Formula & Space group & Functional & Remark & Energy at which direct absorption first reaches 1 per micrometre [eV] & Calculated offset of the absorption onset above the band gap [eV] & Energy at which direct absorption first reaches 10 per micrometre [eV] & Optical absorption coefficient for vertical transitions at a wavelength of 589 nm [per μm] & Maximum theoretical PV efficiency for a 0.5-micrometer-thick absorber (direct absorption only) [%] \\
\hline
CsGdHgS3 & Cmcm & r2SCAN+rVV10 shifted to the HSE06 gap & - & 3.09 & 0.06 & 3.75 & 0.00 & 3.6 \\
ThI2Cl2 & C2/m & r2SCAN+rVV10 shifted to the HSE06 gap & - & 3.86 & 0.16 & 4.14 & 0.00 & 0.2 \\
Mn(C3H6O)2(SCN)2 & P-1 & r2SCAN+rVV10 shifted to the HSE06 gap & - & 4.03 & 0.15 & 4.18 & 0.00 & 0.0 \\
RbSbOSe & Cc & r2SCAN+rVV10 shifted to the HSE06 gap & - & 2.86 & 0.14 & 3.30 & 0.00 & 5.8 \\
InZr2(PO4)3 & R-3c & r2SCAN shifted to the HSE06 gap & - & 5.19 & 0.04 & 5.29 & 0.00 & 0.0 \\
calcite-type chromium(III) borate & - & r2SCAN+U shifted to the HSE06 gap & - & 4.47 & 0.23 & 5.07 & 0.00 & 0.0 \\
Cs3AcSb2O6 & P-3m1 & r2SCAN+rVV10 shifted to the HSE06 gap & - & 4.13 & 0.11 & 4.22 & 0.00 & 0.0 \\
Rb2ThCl4F2 & C2/m & r2SCAN+rVV10 shifted to the HSE06 gap & - & 6.66 & 0.34 & 6.87 & 0.00 & 0.0 \\
RbMnI2Cl & P4/mmm & r2SCAN+U+rVV10 shifted to the HSE06 gap & - & 3.79 & 0.48 & 4.32 & 0.00 & 0.3 \\
BaCaSe2 & P63/mmc & r2SCAN+rVV10 shifted to the HSE06 gap & - & 3.36 & 0.76 & 3.51 & 0.00 & 1.4 \\
K3Mn2Br2F5 & I4/mmm & r2SCAN+U shifted to the HSE06 gap & - & 5.82 & 0.60 & 7.05 & 0.00 & 0.0 \\
RbK3S2 & P-4m2 & r2SCAN+rVV10 shifted to the HSE06 gap & - & 3.52 & 0.35 & 4.04 & 0.00 & 1.1 \\
Cs2Pb2Br5F & Amm2 & r2SCAN+rVV10 shifted to the HSE06 gap & - & 2.80 & 0.07 & 3.17 & 0.00 & 6.8 \\
RbNaNpCl5 & C2/c & r2SCAN+rVV10 shifted to the HSE06 gap & - & 3.93 & 0.24 & 5.28 & 0.00 & 0.1 \\
C8H8N4O2 & P-1 & r2SCAN+rVV10 shifted to the HSE06 gap & - & 3.80 & 0.01 & 3.88 & 0.00 & 0.3 \\
Sr7H12At2 & P-6 & r2SCAN shifted to the HSE06 gap+SOC & - & 4.20 & 0.45 & 4.47 & 0.00 & 0.0 \\
K3Cr4O12(PO4) & Cc & r2SCAN shifted to the HSE06 gap & - & 4.39 & 0.01 & 4.55 & 0.00 & 0.0 \\
CsAgBaCl4 & P21/m & r2SCAN+rVV10 shifted to the HSE06 gap & - & 5.10 & 0.38 & 6.20 & 0.00 & 0.0 \\
RbCdAlF6 & Imma & r2SCAN shifted to the HSE06 gap & - & 7.74 & 0.99 & 8.11 & 0.00 & 0.0 \\
C16H14IN5 & P21 & r2SCAN+rVV10 shifted to the HSE06 gap & - & 4.71 & 0.08 & 5.03 & 0.00 & 0.0 \\
Ag3I2F & Cmcm & r2SCAN+rVV10 shifted to the HSE06 gap & - & 3.22 & 0.59 & 3.83 & 0.00 & 2.1 \\
CaCd4F10 & I4/mmm & r2SCAN shifted to the HSE06 gap & - & 6.22 & 0.73 & 6.63 & 0.00 & 0.0 \\
MnBPO4(OH)2 & P3221 & r2SCAN+U shifted to the HSE06 gap & - & 6.55 & 0.69 & 8.24 & 0.00 & 0.0 \\
KSbB2O6 & Cc & r2SCAN shifted to the HSE06 gap & - & 5.59 & 0.57 & 6.18 & 0.00 & 0.0 \\
Tl2ThBr6 & P21/c & r2SCAN+rVV10 shifted to the HSE06 gap & - & 4.69 & 0.18 & 4.97 & 0.00 & 0.0 \\
C8H8K2O8Zn & C2/c & r2SCAN+rVV10 shifted to the HSE06 gap & - & 6.85 & 0.31 & 7.29 & 0.00 & 0.0 \\
Mg4TeSe2S & P-4m2 & r2SCAN+rVV10 shifted to the HSE06 gap & - & 3.53 & 0.67 & 4.70 & 0.00 & 2.2 \\
Mn2Sb3O6Cl & P2/c & r2SCAN+U+rVV10 shifted to the HSE06 gap & - & 3.72 & 0.47 & 4.27 & 0.00 & 0.8 \\
C8H8HoNO9 & P-1 & r2SCAN+rVV10 shifted to the HSE06 gap & 4f levels left out & 3.85 & 0.02 & 3.86 & 0.00 & 0.2 \\
C16H24CaN6O10S4 & P-1 & r2SCAN+rVV10 shifted to the HSE06 gap & - & 3.59 & 0.00 & 3.59 & 0.00 & 0.9 \\
C10H8N6O7 & P-1 & r2SCAN+rVV10 shifted to the HSE06 gap & - & 2.95 & 0.24 & 3.01 & 0.00 & 4.7 \\
Ag3Zr2F14 & P-1 & r2SCAN shifted to the HSE06 gap & - & 2.99 & 0.09 & 3.11 & 0.00 & 4.7 \\